Calculated properties

scalar-relativistic ωB97M-V gives an isolated Ba⁰–Re⁰ atom pair (lowest electronic state found, head-on collision, by centre-of-mass energy) (remark: not checked against measurements; lacks spin-orbit coupling, which matters here) a distance of closest approach (at 1 eV) of 2.113 Å, a distance of closest approach (at 3 eV) of 1.969 Å, a distance of closest approach (at 10 eV) of 1.758 Å, a distance of closest approach (at 30 eV) of 1.532 Å and a distance of closest approach (at 100 eV) of 1.264 Å.
scalar-relativistic Hartree-Fock predicts that an isolated S⁰–Ag⁰ atom pair (lowest electronic state found, head-on collision, by centre-of-mass energy) (remark: not checked against measurements) has a distance of closest approach (at 1000 eV) of 0.557 Å and a distance of closest approach (at 3000 eV) of 0.3799 Å.
scalar-relativistic ωB97M-V predicts that an isolated V⁰–Rb⁰ atom pair (lowest electronic state found, head-on collision, by centre-of-mass energy) (remark: not checked against measurements) has a distance of closest approach (at 1000 eV) of 0.565 Å and a distance of closest approach (at 3000 eV) of 0.3898 Å.
scalar-relativistic LDA gives an isolated Be⁰–Ne⁰ atom pair (lowest electronic state found, head-on collision, by centre-of-mass energy) (remark: not checked against measurements) a distance of closest approach (at 1000 eV) of 0.1993 Å and a distance of closest approach (at 3000 eV) of 0.1051 Å.
scalar-relativistic MP2 gives an isolated Mn⁰–Xe⁰ atom pair (lowest electronic state found, head-on collision, by centre-of-mass energy) (remark: not checked against measurements) a distance of closest approach (at 1000 eV) of 0.621 Å.
scalar-relativistic PBE0 predicts that an isolated neutral Os–Os atom pair (lowest electronic state found, head-on collision, by centre-of-mass energy) (remark: not checked against measurements) has a distance of closest approach (at 300 eV) of 0.994 Å, a distance of closest approach (at 1000 eV) of 0.768 Å and a distance of closest approach (at 3000 eV) of 0.583 Å.
scalar-relativistic MP2 predicts that an isolated pair of neutral Be and La atoms (lowest electronic state found, head-on collision, by centre-of-mass energy) (remark: not checked against measurements; less sure, as one determinant describes the pair poorly) has a distance of closest approach (at 3 eV) of 1.785 Å and a distance of closest approach (at 300 eV) of 0.599 Å.
scalar-relativistic LDA gives an isolated Kr⁰–Ba⁰ atom pair (lowest electronic state found, head-on collision, by centre-of-mass energy) (remark: not checked against measurements) a distance of closest approach (at 1000 eV) of 0.695 Å and a distance of closest approach (at 3000 eV) of 0.4894 Å.
scalar-relativistic MP2 predicts that an isolated Mn⁰–Ru⁰ atom pair (lowest electronic state found, head-on collision, by centre-of-mass energy) (remark: not checked against measurements) has a distance of closest approach (at 1 eV) of 1.804 Å, a distance of closest approach (at 100 eV) of 0.998 Å, a distance of closest approach (at 300 eV) of 0.798 Å and a distance of closest approach (at 3000 eV) of 0.4173 Å.
scalar-relativistic PBE0 predicts that an isolated pair of neutral Nb and In atoms (lowest electronic state found, head-on collision, by centre-of-mass energy) (remark: not checked against measurements) has a distance of closest approach (at 1000 eV) of 0.697 Å and a distance of closest approach (at 3000 eV) of 0.4942 Å.
scalar-relativistic ωB97M-V predicts that an isolated Ne⁰–La⁰ atom pair (lowest electronic state found, head-on collision, by centre-of-mass energy) (remark: not checked against measurements) has a distance of closest approach (at 1 eV) of 2.177 Å, a distance of closest approach (at 3 eV) of 1.888 Å, a distance of closest approach (at 10 eV) of 1.576 Å, a distance of closest approach (at 30 eV) of 1.272 Å, a distance of closest approach (at 100 eV) of 0.971 Å and a distance of closest approach (at 300 eV) of 0.745 Å.
scalar-relativistic MP2 predicts that an isolated Kr⁰–Cs⁰ atom pair (lowest electronic state found, head-on collision, by centre-of-mass energy) (remark: not checked against measurements) has a distance of closest approach (at 1000 eV) of 0.699 Å and a distance of closest approach (at 3000 eV) of 0.4896 Å.